Relaxed structures from a DFT study of atomic H adsorbed on Si-terminated MnP-type RhSi(011) (axes b < a < c) precovered with 12.6 H per nm²

They can include metastable forms and reference structures, such as a clean host or a free molecule. Learned potentials proposed many of the starting structures, and made any amorphous part.

A slab (H21Rh48Si48), relaxed in rev-vdW-DF2 with the first 48 atoms held:
117
Lattice="13.2151 0 0 -5.5688 11.9845 0 0 0 22.5" pbc="T T F"
Si 12.645 1.027 6
Si 5.431 1.414 6
Si 7.949 4.023 6
Si 0.735 4.41 6
Si 3.253 7.019 6
Si 9.255 7.406 6
Si -1.443 10.016 6
Si 4.559 10.403 6
Rh 10.353 0.718 6.726
Rh 1.421 2.201 6.726
Rh 5.657 3.714 6.726
Rh 9.94 5.197 6.726
Rh 0.961 6.71 6.726
Rh 5.244 8.194 6.726
Rh -3.735 9.707 6.726
Rh 0.548 11.19 6.726
Rh 3.475 0.243 6.992
Rh 7.711 1.756 6.992
Rh -1.221 3.239 6.992
Rh 3.015 4.752 6.992
Rh 7.298 6.235 6.992
Rh -1.681 7.748 6.992
Rh 2.602 9.231 6.992
Rh 6.838 10.744 6.992
Si 3.701 2.543 7.718
Si 9.702 2.93 7.718
Si -0.995 5.539 7.718
Si 5.006 5.926 7.718
Si 7.524 8.535 7.718
Si 0.31 8.922 7.718
Si 2.828 11.531 7.718
Si -4.386 11.918 7.718
Si 0.161 2.173 8.795
Si 6.162 2.559 8.795
Si 8.68 5.169 8.795
Si 1.466 5.556 8.795
Si 3.984 8.165 8.795
Si -3.23 8.552 8.795
Si -0.712 11.161 8.795
Si 5.289 11.548 8.795
Rh 6.848 0.35 9.521
Rh 11.084 1.863 9.521
Rh 2.152 3.346 9.521
Rh 6.388 4.859 9.521
Rh -2.544 6.343 9.521
Rh 1.692 7.856 9.521
Rh 5.975 9.339 9.521
Rh -3.004 10.852 9.521
Rh -0.478 4.371 9.723
Rh 3.728 5.906 9.724
Rh 3.349 10.366 9.722
Rh 4.237 1.396 9.763
Rh 8.44 2.921 9.774
Rh 8.046 7.387 9.773
Rh -0.956 8.912 9.771
Rh 7.571 11.928 9.774
Si 1.968 1.075 10.43
Si 4.422 3.727 10.413
Si 10.465 4.085 10.42
Si 8.237 9.716 10.431
Si 1.074 10.072 10.417
Si 9.102 0.698 10.457
Si -0.287 6.692 10.455
Si 5.751 7.056 10.458
Si 0.897 3.314 11.635
Si 5.584 0.284 11.66
Si 11.556 0.727 11.67
Si 6.87 3.691 11.66
Si 9.4 6.286 11.662
Si 2.186 6.724 11.657
Si 4.745 9.317 11.664
Si -2.537 9.677 11.67
Rh -1.404 3.04 12.206
Rh 2.883 4.501 12.207
Rh 2.439 9.029 12.203
Rh 6.712 10.507 12.245
Rh 3.267 0 12.27
Rh 7.566 1.464 12.296
Rh 7.086 5.986 12.296
Rh -1.821 7.457 12.292
Rh 0.611 1.013 12.382
Rh 4.891 2.463 12.375
Rh 9.125 3.971 12.397
Rh 0.24 5.52 12.376
Rh 4.464 7.039 12.376
Rh 8.699 8.45 12.399
Rh -0.269 9.957 12.391
Rh 4.052 11.516 12.381
Si 9.825 1.835 13.285
Si 2.663 2.199 13.277
Si 5.105 4.827 13.25
Si -2.043 5.186 13.255
Si 0.449 7.829 13.275
Si 6.465 8.197 13.288
Si -4.287 10.822 13.288
Si 1.774 11.161 13.254
H 2.539 4.733 13.746
H 2.765 8.807 13.749
H -1.188 2.928 13.773
H 6.392 10.678 13.794
H -2.089 11.912 13.835
H 0.694 1.352 13.938
H 7.402 1.63 13.857
H 5.195 2.646 13.934
H 7.305 5.904 13.858
H -1.99 7.629 13.852
H 9.151 4.266 13.968
H 8.948 8.572 13.973
H -0.249 10.251 13.963
H 10.075 1.647 14.75
H 5.168 4.792 14.747
H 0.69 7.642 14.741
H 2.507 2.361 14.754
H -2.105 5.232 14.75
H 6.193 8.319 14.755
H -4.131 10.737 14.772
H 1.713 11.21 14.75

A slab (H21Rh48Si48), relaxed in rev-vdW-DF2 with the first 48 atoms held:
117
Lattice="13.2151 0 0 -5.5688 11.9845 0 0 0 22.5" pbc="T T F"
Si 12.645 1.027 6
Si 5.431 1.414 6
Si 7.949 4.023 6
Si 0.735 4.41 6
Si 3.253 7.019 6
Si 9.255 7.406 6
Si -1.443 10.016 6
Si 4.559 10.403 6
Rh 10.353 0.718 6.726
Rh 1.421 2.201 6.726
Rh 5.657 3.714 6.726
Rh 9.94 5.197 6.726
Rh 0.961 6.71 6.726
Rh 5.244 8.194 6.726
Rh -3.735 9.707 6.726
Rh 0.548 11.19 6.726
Rh 3.475 0.243 6.992
Rh 7.711 1.756 6.992
Rh -1.221 3.239 6.992
Rh 3.015 4.752 6.992
Rh 7.298 6.235 6.992
Rh -1.681 7.748 6.992
Rh 2.602 9.231 6.992
Rh 6.838 10.744 6.992
Si 3.701 2.543 7.718
Si 9.702 2.93 7.718
Si -0.995 5.539 7.718
Si 5.006 5.926 7.718
Si 7.524 8.535 7.718
Si 0.31 8.922 7.718
Si 2.828 11.531 7.718
Si -4.386 11.918 7.718
Si 0.161 2.173 8.795
Si 6.162 2.559 8.795
Si 8.68 5.169 8.795
Si 1.466 5.556 8.795
Si 3.984 8.165 8.795
Si -3.23 8.552 8.795
Si -0.712 11.161 8.795
Si 5.289 11.548 8.795
Rh 6.848 0.35 9.521
Rh 11.084 1.863 9.521
Rh 2.152 3.346 9.521
Rh 6.388 4.859 9.521
Rh -2.544 6.343 9.521
Rh 1.692 7.856 9.521
Rh 5.975 9.339 9.521
Rh -3.004 10.852 9.521
Rh 4.222 1.375 9.724
Rh 8.426 2.911 9.722
Rh -0.967 8.899 9.723
Rh -0.471 4.391 9.773
Rh 3.745 5.916 9.772
Rh 8.063 7.398 9.774
Rh 3.353 10.379 9.77
Rh 7.563 11.921 9.763
Si 9.118 0.725 10.416
Si 1.953 1.086 10.413
Si -0.269 6.718 10.42
Si 5.777 7.071 10.43
Si 8.229 9.729 10.43
Si 4.412 3.695 10.457
Si 10.45 4.054 10.456
Si 1.058 10.05 10.455
Si -2.505 9.702 11.637
Si 5.614 0.321 11.658
Si 11.556 0.69 11.66
Si 0.889 3.291 11.659
Si 6.886 3.734 11.664
Si 9.442 6.292 11.67
Si 2.175 6.68 11.662
Si 4.714 9.268 11.669
Rh 3.305 0.018 12.21
Rh 7.598 1.523 12.204
Rh 7.136 6.021 12.243
Rh -1.784 7.499 12.207
Rh 11.791 2.985 12.295
Rh 2.879 4.454 12.295
Rh 2.398 8.981 12.291
Rh 6.708 10.453 12.27
Rh 0.61 0.98 12.373
Rh 4.939 2.521 12.375
Rh 9.172 4.034 12.38
Rh 0.191 5.455 12.395
Rh 4.433 6.956 12.398
Rh 8.746 8.473 12.382
Rh -0.226 10.034 12.376
Rh 4.012 11.442 12.389
Si 2.662 2.172 13.248
Si 9.813 1.817 13.253
Si 5.146 4.823 13.286
Si -2.039 5.19 13.284
Si 0.433 7.822 13.253
Si 6.487 8.162 13.286
Si -4.26 10.834 13.277
Si 1.78 11.196 13.275
H 7.267 1.724 13.751
H 7.428 5.808 13.793
H -1.975 7.652 13.774
H 6.554 10.614 13.836
H -1.911 11.803 13.75
H 0.644 1.326 13.934
H -1.202 2.912 13.857
H 2.715 4.623 13.856
H 9.024 8.699 13.937
H 2.63 8.904 13.851
H 0.442 5.595 13.969
H 4.438 7.226 13.973
H 4.267 11.575 13.962
H 9.882 1.781 14.749
H 2.602 2.211 14.745
H -2.314 5.337 14.749
H 0.501 7.784 14.749
H 1.512 11.335 14.741
H 5.368 4.631 14.754
H 6.346 8.266 14.77
H -4.052 10.76 14.754

A slab (H21Rh48Si48), relaxed in rev-vdW-DF2 with the first 48 atoms held:
117
Lattice="13.2151 0 0 -5.5688 11.9845 0 0 0 22.5" pbc="T T F"
Si 12.645 1.027 6
Si 5.431 1.414 6
Si 7.949 4.023 6
Si 0.735 4.41 6
Si 3.253 7.019 6
Si 9.255 7.406 6
Si -1.443 10.016 6
Si 4.559 10.403 6
Rh 10.353 0.718 6.726
Rh 1.421 2.201 6.726
Rh 5.657 3.714 6.726
Rh 9.94 5.197 6.726
Rh 0.961 6.71 6.726
Rh 5.244 8.194 6.726
Rh -3.735 9.707 6.726
Rh 0.548 11.19 6.726
Rh 3.475 0.243 6.992
Rh 7.711 1.756 6.992
Rh -1.221 3.239 6.992
Rh 3.015 4.752 6.992
Rh 7.298 6.235 6.992
Rh -1.681 7.748 6.992
Rh 2.602 9.231 6.992
Rh 6.838 10.744 6.992
Si 3.701 2.543 7.718
Si 9.702 2.93 7.718
Si -0.995 5.539 7.718
Si 5.006 5.926 7.718
Si 7.524 8.535 7.718
Si 0.31 8.922 7.718
Si 2.828 11.531 7.718
Si -4.386 11.918 7.718
Si 0.161 2.173 8.795
Si 6.162 2.559 8.795
Si 8.68 5.169 8.795
Si 1.466 5.556 8.795
Si 3.984 8.165 8.795
Si -3.23 8.552 8.795
Si -0.712 11.161 8.795
Si 5.289 11.548 8.795
Rh 6.848 0.35 9.521
Rh 11.084 1.863 9.521
Rh 2.152 3.346 9.521
Rh 6.388 4.859 9.521
Rh -2.544 6.343 9.521
Rh 1.692 7.856 9.521
Rh 5.975 9.339 9.521
Rh -3.004 10.852 9.521
Rh 4.222 1.378 9.722
Rh 8.041 7.367 9.723
Rh -0.968 8.902 9.724
Rh 8.443 2.94 9.774
Rh -0.459 4.392 9.763
Rh 3.744 5.917 9.774
Rh 3.35 10.383 9.773
Rh 7.564 11.909 9.771
Si 9.11 0.728 10.431
Si 1.947 1.084 10.417
Si 10.487 4.072 10.43
Si -0.274 6.723 10.414
Si 5.769 7.08 10.42
Si 4.406 3.694 10.457
Si 8.232 9.688 10.455
Si 1.055 10.052 10.458
Si 9.416 6.309 11.635
Si 5.618 0.328 11.664
Si 11.551 0.689 11.67
Si 0.887 3.28 11.66
Si 6.86 3.723 11.67
Si 2.174 6.687 11.659
Si 4.703 9.282 11.662
Si -2.51 9.72 11.657
Rh 3.312 0.04 12.203
Rh 7.584 1.518 12.245
Rh 7.115 6.036 12.206
Rh -1.813 7.497 12.207
Rh 11.786 2.996 12.27
Rh 2.87 4.46 12.295
Rh 2.39 8.982 12.296
Rh 6.697 10.453 12.291
Rh 0.604 0.969 12.392
Rh 4.925 2.527 12.381
Rh 9.13 4.009 12.383
Rh 0.195 5.459 12.375
Rh 4.429 6.966 12.397
Rh 8.759 8.516 12.376
Rh -0.232 10.035 12.376
Rh 4.003 11.446 12.399
Si 9.801 1.833 13.288
Si 2.647 2.173 13.254
Si 5.128 4.831 13.285
Si -2.033 5.195 13.277
Si 0.409 7.823 13.25
Si 6.475 8.182 13.254
Si -4.248 10.824 13.275
Si 1.769 11.193 13.288
H -2.156 7.727 13.747
H -1.932 11.802 13.749
H 7.264 1.689 13.794
H -1.216 2.924 13.835
H 7.331 5.923 13.774
H 9.211 4.346 13.939
H 2.705 4.625 13.857
H 0.499 5.64 13.934
H 2.608 8.9 13.857
H 6.529 10.624 13.851
H 0.624 1.261 13.963
H 4.454 7.261 13.968
H 4.252 11.568 13.973
H 5.378 4.643 14.75
H 0.471 7.788 14.747
H -4.007 10.638 14.741
H 9.957 1.749 14.772
H 2.587 2.221 14.751
H -2.189 5.356 14.754
H 6.414 8.229 14.75
H 1.497 11.315 14.755

A slab (H21Rh48Si48), relaxed in rev-vdW-DF2 with the first 48 atoms held:
117
Lattice="13.2151 0 0 -5.5688 11.9845 0 0 0 22.5" pbc="T T F"
Si 12.645 1.027 6
Si 5.431 1.414 6
Si 7.949 4.023 6
Si 0.735 4.41 6
Si 3.253 7.019 6
Si 9.255 7.406 6
Si -1.443 10.016 6
Si 4.559 10.403 6
Rh 10.353 0.718 6.726
Rh 1.421 2.201 6.726
Rh 5.657 3.714 6.726
Rh 9.94 5.197 6.726
Rh 0.961 6.71 6.726
Rh 5.244 8.194 6.726
Rh -3.735 9.707 6.726
Rh 0.548 11.19 6.726
Rh 3.475 0.243 6.992
Rh 7.711 1.756 6.992
Rh -1.221 3.239 6.992
Rh 3.015 4.752 6.992
Rh 7.298 6.235 6.992
Rh -1.681 7.748 6.992
Rh 2.602 9.231 6.992
Rh 6.838 10.744 6.992
Si 3.701 2.543 7.718
Si 9.702 2.93 7.718
Si -0.995 5.539 7.718
Si 5.006 5.926 7.718
Si 7.524 8.535 7.718
Si 0.31 8.922 7.718
Si 2.828 11.531 7.718
Si -4.386 11.918 7.718
Si 0.161 2.173 8.795
Si 6.162 2.559 8.795
Si 8.68 5.169 8.795
Si 1.466 5.556 8.795
Si 3.984 8.165 8.795
Si -3.23 8.552 8.795
Si -0.712 11.161 8.795
Si 5.289 11.548 8.795
Rh 6.848 0.35 9.521
Rh 11.084 1.863 9.521
Rh 2.152 3.346 9.521
Rh 6.388 4.859 9.521
Rh -2.544 6.343 9.521
Rh 1.692 7.856 9.521
Rh 5.975 9.339 9.521
Rh -3.004 10.852 9.521
Rh 4.218 1.374 9.72
Rh -0.477 4.37 9.72
Rh 8.042 7.371 9.723
Rh 8.438 2.937 9.771
Rh 3.744 5.923 9.78
Rh -0.949 8.921 9.78
Rh 3.363 10.389 9.765
Rh 7.565 11.91 9.77
Si 9.106 0.735 10.427
Si 1.947 1.088 10.42
Si 4.406 3.693 10.448
Si 10.476 4.083 10.414
Si 5.772 7.081 10.417
Si 1.088 10.067 10.438
Si -0.285 6.69 10.452
Si 8.229 9.69 10.46
Si 5.596 0.309 11.649
Si 0.886 3.301 11.644
Si 9.414 6.318 11.636
Si 11.555 0.69 11.659
Si 6.849 3.718 11.673
Si 2.159 6.72 11.684
Si 4.716 9.292 11.656
Si -2.531 9.709 11.677
Rh 3.288 0.044 12.209
Rh 11.788 3.017 12.216
Rh 7.108 6.034 12.207
Rh 7.561 1.502 12.253
Rh 2.854 4.489 12.272
Rh -1.834 7.485 12.279
Rh 2.406 9.016 12.268
Rh 6.697 10.463 12.304
Rh 0.598 0.982 12.393
Rh 4.908 2.521 12.373
Rh 9.12 4.002 12.372
Rh 0.209 5.509 12.372
Rh 4.427 6.978 12.389
Rh 8.739 8.515 12.382
Rh -0.271 9.979 12.397
Rh 4.015 11.462 12.387
Si 2.633 2.205 13.242
Si -2.056 5.196 13.242
Si 9.797 1.843 13.273
Si 5.111 4.83 13.273
Si 0.42 7.822 13.285
Si 6.464 8.182 13.258
Si -4.261 10.832 13.283
Si 1.779 11.191 13.29
H 7.253 1.713 13.797
H -1.195 2.945 13.781
H 2.532 4.717 13.81
H 7.32 5.929 13.776
H -2.154 7.709 13.819
H 2.592 8.926 13.838
H -2.057 11.933 13.776
H 9.208 4.35 13.928
H 6.535 10.639 13.865
H 0.614 1.222 13.973
H 4.475 7.3 13.954
H -0.223 10.254 13.968
H 4.284 11.586 13.957
H 2.558 2.266 14.736
H 5.343 4.647 14.742
H -2.12 5.261 14.738
H -4.015 10.639 14.747
H 9.984 1.766 14.754
H 0.62 7.624 14.757
H 6.403 8.231 14.754
H 1.61 11.321 14.768

A slab (H21Rh48Si48), relaxed in rev-vdW-DF2 with the first 48 atoms held:
117
Lattice="13.2151 0 0 -5.5688 11.9845 0 0 0 22.5" pbc="T T F"
Si 12.645 1.027 6
Si 5.431 1.414 6
Si 7.949 4.023 6
Si 0.735 4.41 6
Si 3.253 7.019 6
Si 9.255 7.406 6
Si -1.443 10.016 6
Si 4.559 10.403 6
Rh 10.353 0.718 6.726
Rh 1.421 2.201 6.726
Rh 5.657 3.714 6.726
Rh 9.94 5.197 6.726
Rh 0.961 6.71 6.726
Rh 5.244 8.194 6.726
Rh -3.735 9.707 6.726
Rh 0.548 11.19 6.726
Rh 3.475 0.243 6.992
Rh 7.711 1.756 6.992
Rh -1.221 3.239 6.992
Rh 3.015 4.752 6.992
Rh 7.298 6.235 6.992
Rh -1.681 7.748 6.992
Rh 2.602 9.231 6.992
Rh 6.838 10.744 6.992
Si 3.701 2.543 7.718
Si 9.702 2.93 7.718
Si -0.995 5.539 7.718
Si 5.006 5.926 7.718
Si 7.524 8.535 7.718
Si 0.31 8.922 7.718
Si 2.828 11.531 7.718
Si -4.386 11.918 7.718
Si 0.161 2.173 8.795
Si 6.162 2.559 8.795
Si 8.68 5.169 8.795
Si 1.466 5.556 8.795
Si 3.984 8.165 8.795
Si -3.23 8.552 8.795
Si -0.712 11.161 8.795
Si 5.289 11.548 8.795
Rh 6.848 0.35 9.521
Rh 11.084 1.863 9.521
Rh 2.152 3.346 9.521
Rh 6.388 4.859 9.521
Rh -2.544 6.343 9.521
Rh 1.692 7.856 9.521
Rh 5.975 9.339 9.521
Rh -3.004 10.852 9.521
Rh -0.478 4.371 9.723
Rh 3.728 5.906 9.723
Rh 3.349 10.366 9.722
Rh 4.237 1.395 9.762
Rh 8.44 2.921 9.772
Rh 8.046 7.386 9.771
Rh -0.956 8.912 9.77
Rh 7.571 11.928 9.773
Si 1.968 1.076 10.429
Si 4.422 3.727 10.413
Si 10.465 4.085 10.42
Si 8.238 9.716 10.429
Si 1.074 10.072 10.416
Si 9.102 0.699 10.456
Si -0.287 6.692 10.455
Si 5.751 7.056 10.457
Si 0.898 3.316 11.636
Si 5.585 0.284 11.66
Si 11.555 0.728 11.67
Si 6.87 3.692 11.659
Si 9.402 6.285 11.662
Si 2.185 6.725 11.659
Si 4.745 9.316 11.665
Si -2.537 9.678 11.669
Rh -1.403 3.041 12.206
Rh 2.884 4.503 12.209
Rh 2.439 9.03 12.204
Rh 6.713 10.508 12.241
Rh 3.266 0.002 12.269
Rh 7.567 1.465 12.295
Rh 7.087 5.987 12.295
Rh -1.821 7.459 12.292
Rh 0.612 1.016 12.381
Rh 4.893 2.464 12.373
Rh 9.125 3.97 12.396
Rh 0.24 5.521 12.376
Rh 4.465 7.04 12.376
Rh 8.7 8.45 12.397
Rh -0.269 9.959 12.389
Rh 4.052 11.516 12.38
Si 5.108 4.827 13.248
Si 9.826 1.837 13.283
Si 2.666 2.2 13.277
Si -2.044 5.187 13.253
Si 0.448 7.831 13.275
Si 6.466 8.198 13.286
Si -4.287 10.821 13.284
Si 1.773 11.163 13.253
H 2.555 4.739 13.75
H -1.184 2.929 13.773
H 2.76 8.812 13.751
H 6.399 10.681 13.791
H -2.093 11.913 13.835
H 0.709 1.368 13.934
H 7.405 1.635 13.857
H 5.194 2.644 13.933
H 7.311 5.907 13.855
H -1.989 7.633 13.852
H 9.147 4.258 13.968
H 8.946 8.57 13.972
H -0.257 10.243 13.963
H 10.075 1.647 14.748
H 5.171 4.79 14.745
H -2.109 5.233 14.748
H 0.687 7.646 14.742
H 1.709 11.211 14.749
H 2.512 2.359 14.755
H 6.198 8.319 14.754
H -4.134 10.738 14.768
